Within DD-PBE0 on HSE06 geometries, a vacancy–Si defect pair (V_O–Si_La) in A-type lanthanum oxide (charge 0, spin 1/2, on the O site with 4 La at a mean 2.39 Å, about Cs symmetry, nucleus: La with 6 O at 2.33 to 2.83 Å, 3.87 Å from the atom with the most spin) (remark: hardly checked against measurements for such a metal; this charge is never the stable one; the orbital term is left out, and may be large; the isotropic part lacks core polarization) is found to have a ¹³⁹La Fermi contact hyperfine coupling of 196 MHz and an anisotropic ¹³⁹La hyperfine coupling constant b (A∥ = a + 2b) of 6.79 MHz.